First-principles data

Compound & Symmetry & Functional & Result \\
\hline
Mg3P2 & Ia-3 & DFT-r2SCAN & mean force-constant self-term for Mg 91 N/m; mean force-constant self-term for P 135 N/m \\
Ba3SrSi2 & Pmc21 & DFT-r2SCAN & mean force-constant self-term for Ba 51 N/m; mean force-constant self-term for Sr 37 N/m; mean force-constant self-term for Si 53 N/m \\
In2SnTeO8 & Cmmm & DFT-r2SCAN & mean force-constant self-term for In 286 N/m; mean force-constant self-term for Sn 393 N/m; mean force-constant self-term for Te 686 N/m; mean force-constant self-term for O 233 N/m \\
ZnGe(PO4)2 & C2/m & DFT-r2SCAN & mean force-constant self-term for Zn 157 N/m; mean force-constant self-term for Ge 435 N/m; mean force-constant self-term for P 1016 N/m; mean force-constant self-term for O 371 N/m \\
Cu3VTe2S2 & Cmm2 & DFT-r2SCAN & mean force-constant self-term for Cu 88 N/m; mean force-constant self-term for V 294 N/m; mean force-constant self-term for Te 141 N/m; mean force-constant self-term for S 164 N/m \\
NiTa2Te2O10 & P-1 & r2SCAN+U & mean force-constant self-term for Ni 156 N/m; mean force-constant self-term for Ta 561 N/m; mean force-constant self-term for Te 386 N/m; mean force-constant self-term for O 231 N/m \\
Hg2GeSe4 & I-4 & r2SCAN+rVV10 & mean force-constant self-term for Hg 65 N/m; mean force-constant self-term for Ge 204 N/m; mean force-constant self-term for Se 115 N/m \\
InP & - & r2SCAN+rVV10 & mean force-constant self-term for In 144 N/m; mean force-constant self-term for P 168 N/m \\
Ba2RhNbO6 & P63/mmc & DFT-r2SCAN & mean force-constant self-term for Ba 96 N/m; mean force-constant self-term for Rh 500 N/m; mean force-constant self-term for Nb 457 N/m; mean force-constant self-term for O 190 N/m \\
C2H5N3OS & P21/c & r2SCAN+rVV10 & mean force-constant self-term for C 845 N/m; mean force-constant self-term for H 247 N/m; mean force-constant self-term for O 457 N/m; mean force-constant self-term for N 816 N/m; mean force-constant self-term for S 201 N/m \\
MoO3 & R3c & DFT-r2SCAN & mean force-constant self-term for Mo 727 N/m; mean force-constant self-term for O 265 N/m \\
monoclinic AlNbO4 & C2/m & DFT-r2SCAN & mean force-constant self-term for Al 296 N/m; mean force-constant self-term for Nb 629 N/m; mean force-constant self-term for O 270 N/m \\